Computed values

| Compound | Space group | Theory | Result |
|---|---|---|---|
| Y3Ag3TeS8 | R-3m | r²SCAN | in-plane (ab) electron effective mass 0.38 m_0; electron effective mass along c 0.80 m_0 |
| Cl$_8$ORe$_2$ | C2/m, No. 12 | r²SCAN+rVV10 | electron effective mass along c 1.7 m_0; m$_e$* (⊥ bc) 31 m_0; conduction-band effective mass along b 48 m_0 |
| C$_{18}$H$_{18}$GeSn | P$\bar{1}$, No. 2 | r²SCAN+rVV10 | m$_e$* at 15° from c 1.9 m_0; m$_e$* at 20° from [11$\bar{1}$] 3.2 m_0; effective electron mass at 17° to the a* axis 3.9 m_0 |
| C$_{30}$H$_{38}$S$_{12}$ | P$\bar{1}$, No. 2 | r²SCAN+rVV10 | m$_e$* at 3° from [1$\bar{1}$0] 0.94 m_0; effective mass of electrons at an angle of 24° to the crystallographic a axis 30 m_0 |
| Bi$_4$S$_9$Sb$_2$ | C2/c, No. 15 | r²SCAN+rVV10 | conduction-band effective mass along b 0.17 m_0; m$_e$* at 7° from [10$\bar{1}$] 0.43 m_0; effective mass of electrons at an angle of 23° to the crystallographic a axis 0.95 m_0 |
| triclinic Cr$_2$O$_7$Rb$_2$ | - | r²SCAN | conduction-band effective mass 18° off the ac-plane normal 23 m_0 |
| Pr$_2$Rb$_3$Se$_6$Y | C2/m, No. 12 | r²SCAN+rVV10 | conduction-band effective mass along b 0.48 m_0; a-axis electron effective mass 0.49 m_0; m$_e$* (⊥ ab) 0.72 m_0 |
| MgH4S2I2 | Cmm2 | r²SCAN+rVV10 | a-axis electron effective mass 0.77 m_0; conduction-band effective mass along b 1.0 m_0; electron effective mass along c 1.4 m_0 |
| CdGeSe$_4$Zn | I$\bar{4}$, No. 82 | r²SCAN+rVV10 | in-plane (ab) electron effective mass 0.17 m_0; electron effective mass along c 0.18 m_0 |
| Ac$_3$O$_8$Rb$_4$Y | R$\bar{3}$m, No. 166 | r²SCAN | in-plane (ab) electron effective mass 0.42 m_0; electron effective mass along c 0.46 m_0 |
| C$_6$H$_8$N$_4$O$_6$S$_2$ | C2/c, No. 15 | r²SCAN+rVV10 | m$_e$* (7° from c*) 7.0 m_0; conduction-band effective mass along b 7.1 m_0; effective mass of electrons at an angle of 7° to the crystallographic a axis 14 m_0 |
| C$_2$MnN$_2$S$_2$ | C2/m, No. 12 | r²SCAN+rVV10 | effective mass of electrons at an angle of 12° to the crystallographic a axis 1.2 m_0; conduction-band effective mass along b 1.9 m_0; m$_e$* (12° from c*) 4.8 m_0 |
| NiPtO3 | R-3 | r²SCAN+U | in-plane (ab) electron effective mass 2.9 m_0; electron effective mass along c 3.3 m_0 |
| BiNa$_3$Sc$_2$Se$_6$ | C2/m, No. 12 | r²SCAN | effective mass of electrons in the [101] direction 1.1 m_0; conduction-band effective mass along b 1.6 m_0; m$_e$* at 3° from [10$\bar{1}$] 2.0 m_0 |
| I$_4$In$_2$NaTl | P2/m, No. 10 | r²SCAN+rVV10 | effective mass of electrons in the [101] direction 0.24 m_0; conduction-band effective mass along b 0.28 m_0; effective mass of electrons in the [10$\bar{1}$] direction 0.57 m_0 |
| Ba$_3$CdO$_9$Ta$_2$ | P$\bar{3}$m1, No. 164 | r²SCAN | in-plane (ab) electron effective mass 0.98 m_0; electron effective mass along c 3.1 m_0 |
| C$_{17}$H$_{14}$O$_3$S | P$\bar{1}$, No. 2 | r²SCAN+rVV10 | effective electron mass at 12° to the a* axis 9.6 m_0; m$_e$* at 11° from [01$\bar{1}$] 15 m_0; m$_e$* at 12° from [011] 17 m_0 |
| ordered LiMg$_{0.5}$Hg$_{0.5}$F$_4$ | Cmmm, No. 65 | r²SCAN | electron effective mass along c 3.1 m_0; conduction-band effective mass along b 8.4 m_0; a-axis electron effective mass 12 m_0 |
| CeLaO$_2$S | P3m1, No. 156 | r²SCAN | in-plane (ab) electron effective mass 3.1 m_0; electron effective mass along c 2.8 m_0 |
| C4H10BClN2O | P-1 | r²SCAN+rVV10 | effective mass of electrons at an angle of 18° to the crystallographic a axis 1.0 m_0; conduction-band effective mass 16° off the ac-plane normal 2.7 m_0; m$_e$* at 15° from c 4.9 m_0 |
| Rb$_3$Se$_2$Te$_2$V | Fmm2, No. 42 | r²SCAN+rVV10 | conduction-band effective mass along b 0.93 m_0; a-axis electron effective mass 1.5 m_0; electron effective mass along c 1.9 m_0 |
| C$_{32}$H$_{22}$CuN$_8$O$_4$S$_4$ | P1, No. 1 | r²SCAN+rVV10 | electron effective mass along c 1.8 m_0; effective mass of electrons at an angle of 3° to the crystallographic a axis 11 m_0 |
| Gd2US5 | Pnma | r²SCAN | conduction-band effective mass along b 0.89 m_0; a-axis electron effective mass 1.1 m_0; electron effective mass along c 1.5 m_0 |
| Na2CaZrSi2O7F2 | P21/c | r²SCAN | electron effective mass along c 1.6 m_0; a-axis electron effective mass 6.2 m_0; conduction-band effective mass along b 8.2 m_0 |
| C2H6F3NOSi | P21/c | r²SCAN+rVV10 | conduction-band effective mass along b 0.83 m_0; m$_e$* (5° from c*) 2.4 m_0; effective mass of electrons at an angle of 5° to the crystallographic a axis 4.5 m_0 |
| Cs$_2$Te$_2$Zn | Ibam, No. 72 | r²SCAN+rVV10 | electron effective mass along c 0.36 m_0; a-axis electron effective mass 3.9 m_0; conduction-band effective mass along b 4.3 m_0 |
| AcCs$_2$PuS$_4$ | P2/m, No. 10 | r²SCAN+rVV10 | conduction-band effective mass along b 2.8 m_0; m$_e$* at 15° from [101] 18 m_0 |
| Li$_2$O$_4$PbSr | I$\bar{4}$2m, No. 121 | r²SCAN | in-plane (ab) electron effective mass 0.69 m_0; electron effective mass along c 0.45 m_0 |
| ordered Cs$_{0.5}$Rb$_{0.5}$Au | Amm2, No. 38 | r²SCAN | electron effective mass along c 0.21 m_0; a-axis electron effective mass 0.27 m_0; conduction-band effective mass along b 0.40 m_0 |
| BFS | P2$_1$/m, No. 11 | r²SCAN+rVV10 | conduction-band effective mass along b 0.18 m_0; effective electron mass at 7° to the a* axis 2.9 m_0; m$_e$* at 7° from c 16 m_0 |
| CaMg2Bi2 | P-3m1 | r²SCAN+rVV10 | in-plane (ab) electron effective mass 0.23 m_0; electron effective mass along c 1.3 m_0 |
| C$_{13}$H$_{12}$ClN$_3$O$_4$ | C2/c, No. 15 | r²SCAN+rVV10 | electron effective mass along c 3.6 m_0 |